Calculated properties

Zn impurity in the coherent twin boundary (Σ3 [1-10](111) symmetric tilt) of FCC Rh, 1.33 solutes per nm² of boundary by RPBE (remark: the same calculation in r2SCAN missed its lab check) -> most negative segregation energy among the sites, from the most stable site in bulk Rh (negative = attractive) -0.09 eV
Mo diffusion along the coincidence interface of Rh(111) with Si-terminated 3C-SiC(111), 4:3 heterointerface supercell, azimuthal angle 30°, misfit strain of 0.7% and 0.7% accommodated in SiC by DFT-PBEsol (remark: the same calculation in r2SCAN missed its lab check; an idealized interface) -> segregation energy referenced to the solute's lowest-energy site in bulk Rh (negative values favor segregation) -0.07 eV